First-principles data

triclinic C10H10CrO5S (space group P-1) was studied in r2SCAN+rVV10, where its Cr 3d PDOS per atom integrated over occupied states equals 5.4, its occupied Cr 3d band center relative to the valence band maximum equals -1.75 eV, its H 1s PDOS per atom integrated over occupied states equals 0.7, its occupied H 1s band center relative to the valence band maximum equals -5.09 eV, its C 2p PDOS per atom integrated over occupied states equals 2.6 and its occupied C 2p band center relative to the valence band maximum equals -5.29 eV. Pd3Sn2Te2 (space group P21/c) was studied in r2SCAN, where its theoretical E_gap equals 0.00 eV. orthorhombic GaZn2PtY (space group Imm2) was studied in r2SCAN, where its ε′(633 nm) equals -13 and its dielectric loss factor ε″ at 633 nm wavelength equals 13. Within r2SCAN, monoclinic Ag5LuBa2S6 (space group C2/m) is found to have a nearest-neighbour Ag–S distance of 2.39 Å, a nearest-neighbour Lu–S distance of 2.73 Å and a nearest-neighbour Ba–S distance of 3.15 Å. tetragonal ordered Ti2Ga0.5Al0.5 (space group P4/mmm) was studied in r2SCAN, where its Vzz at the Ga nucleus equals -2.81 ×10²¹ V/m², its ηQ(Ga) equals 0.00, its absolute value of the nuclear quadrupole coupling constant of gallium equals 11.6 MHz, its highest nuclear quadrupole resonance frequency of gallium equals 5.81 MHz, its Vzz at the Al nucleus equals -0.78 ×10²¹ V/m² and its ηQ(Al) equals 0.00. CsInSnI4 (space group I4mm) was studied in r2SCAN+rVV10 shifted to the HSE06 gap, where its refractive index for 589 nm light polarised normal to the c axis equals 2.70 and its index of refraction along c at a wavelength of 589 nm equals 2.60. Within r2SCAN+U, trigonal RuNiBa3SbO9 (space group P-3m1) is found to have an absolute value of the nuclear quadrupole coupling constant of antimony of 12.8 MHz and a highest nuclear quadrupole resonance frequency of antimony of 3.61 MHz. Within r2SCAN, cubic Ru7U4Ge6 (space group Im-3m) is found to have a Ge 4s PDOS per atom integrated over occupied states of 1.2, an occupied Ge 4s band center relative to the Fermi level of -9.12 eV, a Ge 4p PDOS per atom integrated over occupied states of 2.6 and an occupied Ge 4p band center relative to the Fermi level of -3.31 eV. monoclinic C12H8Cl2MnN4 (space group P21/c) was studied in r2SCAN+rVV10 shifted to the HSE06 gap, where its threshold energy for direct absorption of 1 per micrometer equals 3.21 eV, its theoretical E_onset − Eg equals 0.00 eV, its threshold energy for direct absorption of 10 per micrometer equals 5.64 eV, its linear absorption coefficient (direct transitions, 589 nm) equals 0.00 per μm and its ideal solar cell efficiency for a 0.5 μm thick absorber with direct absorption only equals 2.2 %. tetragonal SnPd14Y (space group P4/mmm) was studied in r2SCAN, where its ΔEf equals -0.34 eV per atom. tetragonal Zn3TaHf4 (space group P4/mmm) was studied in r2SCAN, where its nearest-neighbour Hf–Zn distance equals 2.85 Å and its nearest-neighbour Hf–Ta distance equals 2.96 Å. Ti6NbRh5 (space group Immm) was studied in r2SCAN, where its ε′(633 nm) equals -4.9 and its dielectric loss factor ε″ at 633 nm wavelength equals 31. Within r2SCAN, orthorhombic Al9Pt4Y11 (space group Cmmm) is found to have a total DOS at the Fermi energy calculated with SOC of 0.43 per eV per atom and an atomisation energy per atom including spin-orbit effects of 4.86 eV per atom. triclinic RbPuAs2O8 (space group P-1) was studied in r2SCAN, where its net magnetic moment μ equals 0.00 μ_B/atom. YPd4Ge2 (space group P42/mnm) was studied in r2SCAN (remark: metallic, and in good metals electrons carry most of the heat), where its Pugh's ductility index (B/G) equals 3.61, its longitudinal wave velocity equals 4.64 km s⁻¹, its shear sound velocity equals 2.09 km s⁻¹, its average sound velocity equals 2.35 km s⁻¹, its ΘD equals 272 K and its minimum lattice contribution to the thermal conductivity equals 0.74 W/(m K). Within r2SCAN, cubic AlOs (space group Pm-3m) is found to have a mean Bader basin volume V_Bader of Os of 22.8 Å³ and a mean Bader basin volume V_Bader of Al of 4.1 Å³. Ba2Zn2P2O (space group C2/m) was studied in r2SCAN, where its C46 equals 5.5 GPa. Within r2SCAN shifted to the HSE06 gap, Ca2Mg(CO3)3 (space group P31c) is found to have a refractive index for 589 nm light polarised normal to the c axis of 1.69 and an index of refraction along c at a wavelength of 589 nm of 1.52. cubic PdNi4Y (space group F-43m) was studied in r2SCAN, where its distance between nearest nickel atoms equals 2.41 Å, its nearest-neighbour Ni–Pd distance equals 2.85 Å and its nearest-neighbour Y–Ni distance equals 2.85 Å. Within r2SCAN+U+rVV10, InCrCl6 (space group C2) is found to have a Curie–Weiss temperature of -8.8 K. orthorhombic Rb2TeS2 (space group Cmc21) was studied in r2SCAN+rVV10, where its mean Bader effective charge QB of Rb equals 0.80 e, its mean Bader effective charge QB of Te equals 0.38 e and its mean Bader effective charge QB of S equals -0.99 e. Within r2SCAN, trigonal Ga2ZnLa3 (space group P-3m1) is found to have a plasma frequency of 2.89 eV, a Fermi-surface rms average of vF of 3.14 ×10⁵ m/s, a λ × ρ0 of 25.0 ×10⁻¹⁶ Ω m², a minimum plasma energy ħω_p of 2.86 eV, a maximum plasma frequency of 2.96 eV and a resistivity × MFP along the best axis of 23.3 ×10⁻¹⁶ Ω m². Within r2SCAN, orthorhombic Zn12CuMn2 (space group Pmmm) is found to have a Vzz at the Mn nucleus of -3.83 ×10²¹ V/m², a ηQ(Mn) of 0.42, an absolute value of the nuclear quadrupole coupling constant of manganese of 30.6 MHz, a highest nuclear quadrupole resonance frequency of manganese of 8.88 MHz, a Vzz at the Cu nucleus of 1.28 ×10²¹ V/m² and a ηQ(Cu) of 0.91. Within r2SCAN, tetragonal AuFeY2 (space group P4/mmm) is found to have an ε′(633 nm) of -3.3 and a dielectric loss factor ε″ at 633 nm wavelength of 9.2. Ag2GaSnS4 (space group I-4) was studied in r2SCAN, where its plasma frequency equals 0.95 eV, its Fermi-surface rms average of vF equals 1.78 ×10⁵ m/s, its λ × ρ0 equals 127 ×10⁻¹⁶ Ω m², its minimum plasma energy ħω_p equals 0.89 eV, its maximum plasma frequency equals 0.97 eV and its resistivity × MFP along the best axis equals 122 ×10⁻¹⁶ Ω m². Rb2OsBr4Cl2 (space group C2/m) was studied in r2SCAN+rVV10, where its Néel transition temperature equals 45 K, its mean-field critical temperature equals 64 K, its Curie–Weiss temperature equals -71 K, its magnon bandwidth equals 17 meV, its max. magnon speed equals 13 km s⁻¹ and its lowest spin-wave speed c_min equals 6.5 km s⁻¹. tetragonal In6IrCa (space group P4/mmm) was studied in r2SCAN, where its L* value equals 81, its CIELAB a* equals -1, its CIELAB yellow-blue coordinate b* equals -2 and its CIELAB chroma C* equals 3. Within r2SCAN+U, ilmenite-type MnGeO3 is found to have a Pugh's ductility index (B/G) of 2.64, a longitudinal wave velocity of 7.05 km s⁻¹, a shear sound velocity of 3.54 km s⁻¹, an average sound velocity of 3.97 km s⁻¹, a ΘD of 540 K and a minimum lattice contribution to the thermal conductivity of 1.6 W/(m K). In the lab, it shows a longitudinal speed of sound of 6.96 km/s (ilmenite structure, polycrystal) and a transverse speed of sound of 3.61 km/s (ilmenite structure, polycrystal). In the lab, MnGeO3 (orthopyroxene (enstatite type), Pbca) shows a Debye temperature of 230 K (calorimetric, from heat capacity between 15.6 and 29 K). Within r2SCAN, monoclinic Zn2AuBa6N (space group P21/c) is found to have a Ba 5p PDOS per atom integrated over occupied states of 6.0, an occupied Ba 5p band center relative to the Fermi level of -14.26 eV, an Au 5d PDOS per atom integrated over occupied states of 9.9, an occupied Au 5d band center relative to the Fermi level of -4.90 eV, a Zn 3d PDOS per atom integrated over occupied states of 10 and an occupied Zn 3d band center relative to the Fermi level of -7.25 eV. U4Tc7Si6 (space group Im-3m) was studied in r2SCAN, where its interband contribution to ε2 at 3 eV equals 22 and its interband contribution to ε2 at 5 eV equals 11. Within r2SCAN, rhombohedral In2ZnMg4Sr (space group R-3m) is found to have a B0 of 35 GPa. monoclinic C6H16Cu2F4N2O6P2 (space group P21/c) was studied in r2SCAN+rVV10, where its band gap pressure coefficient equals -20.2 meV/GPa, its theoretical band gap volume deformation potential equals 0.60 eV, its theoretical change in the smallest direct energy gap per unit volumetric strain equals 0.29 eV, its relative change in magnetic moment per unit volumetric strain, (dM/M)/(dV/V) equals 0.03 and its bulk modulus −V(∂P/∂V) equals 29.9 GPa.